Task: estimate the r²SCAN+rVV10 on r²SCAN geometries result for cleavage along a (111) plane doped with As at Si sites in cubic Si (Fd3̄m, #227) (As areal density 1.95 nm⁻², i.e. 1 per 4 in-plane primitive cells, uncharged cell, interlayer spacing 2.36 Å at the cut) (remark: not checked against measurements; may depend on the slab's thickness; less certain, as the guest may lift the face's reconstruction).
Answer: change in relaxed ideal work of fracture per As atom (energy at the new surface minus that in the bulk, negative if embrittling) -1.61 eV, relaxed (W_sep − W_sep,pure)/W_sep,pure -15.2 % and relaxed work of separation W_sep (both surfaces combined) 2.80 J/m^2

Q: What does r²SCAN+rVV10 on r²SCAN geometries give for cleavage through a sheet of As on Rh sites in the (111) plane of Rh (Fm-3m) (4.0 As per nm² or 1 per 4 primitive cells of the plane, neutral cell, cut between atomic planes 2.19 Å apart) (remark: the same calculation in r2SCAN missed its lab check)?
A: The change in relaxed ideal work of fracture per As atom (energy at the new surface minus that in the bulk, negative if embrittling) is -1.38 eV and the relaxed (W_sep − W_sep,pure)/W_sep,pure is -16.6 %.

Q: What does r2SCAN give for cleavage along a (111) plane doped with As at Al sites in cubic Al (Fm3̄m, #225) (As areal density 3.63 nm⁻², i.e. 1 per 4 in-plane primitive cells, uncharged cell, interlayer spacing 2.30 Å at the cut) (remark: this method missed its lab check)?
A: The change in relaxed ideal work of fracture per As atom (energy at the new surface minus that in the bulk, negative if embrittling) is -0.89 eV and the relaxed (W_sep − W_sep,pure)/W_sep,pure is -27.5 %.

Task: estimate the r²SCAN+rVV10 on rescaled PBEsol geometries result for cleavage through a sheet of As on Co sites in the (0001) plane of Co (P63/mmc) (4.78 As per nm² or 1 per 4 primitive cells of the plane, neutral cell, cut between atomic planes 1.98 Å apart) (remark: the same calculation in PBEsol missed its lab check).
Answer: change in relaxed ideal work of fracture per As atom (energy at the new surface minus that in the bulk, negative if embrittling) -1.56 eV and relaxed (W_sep − W_sep,pure)/W_sep,pure -23.3 %